DFT results

## La4SiBi2 (space group I-42d, No. 122)
r²SCAN results
mean spins with what they induce (La): 0.40 μB

## TlTi2Br6 (space group C2/m, No. 12)
r²SCAN+U+rVV10 results
mean spins with what they induce (Ti): 1.5 μB